Q: What does DFT-PBEsol give for Zr8LiPdAg2 in #139 (+1.5% shear, axes [100] and [001]) (remark: without LO-TO splitting)?
A: The highest Γ-point phonon frequency is 413 cm⁻¹.

Q: What does DFT-r2SCAN give for WMo2Si6 in #21 (remark: without LO-TO splitting)?
A: The highest Γ-point phonon frequency is 421 cm⁻¹.